Computed values

LaInS₃ (space group No. 62) by HSE06 -> calculated band gap 1.79 eV
La₃Sn₂O (space group No. 62) by r2SCAN -> calculated band gap 0.00 eV
BiAsSe₃ (space group No. 62) by HSE06 -> calculated band gap 0.90 eV
Cu2SiSe3 (space group Cc) by r2SCAN+rVV10 -> calculated band gap 0.72 eV
LuY₂O₂Se₂Br (space group No. 107) by r2SCAN -> calculated band gap 0.78 eV
SbN (antimony mononitride) (space group No. 198) by r2SCAN+rVV10 -> calculated band gap 2.15 eV
alpha2-Ti₃Ga, no spin by r2SCAN -> calculated band gap 0.00 eV
PaOsAl₂ (space group No. 11) by r2SCAN -> calculated band gap 0.00 eV
Li₃YS₃ (space group No. 148) by HSE06 -> calculated band gap 3.96 eV
Y₃PtAg₂ (space group No. 164) by r2SCAN -> calculated band gap 0.00 eV
SrMg₂O₃ (space group No. 71) by HSE06 -> calculated band gap 4.98 eV
LiScSiO₄ (space group No. 62) by DD-r2SCANH -> calculated band gap 8.42 eV
chalcopyrite AgAlSe2 (space group I-42d) by HSE06 -> calculated band gap 2.32 eV [experimental value: band gap = 2.55 eV (chalcopyrite)]
Sc₄InN₃ (space group No. 194) by r2SCAN+rVV10 -> calculated band gap 0.00 eV
AgIn8(PF6)7F6 (space group P1) by HSE06 -> calculated band gap 3.45 eV
Ca₂₃CrSn₄O₃₂ (space group No. 10) by r2SCANh -> calculated band gap 1.85 eV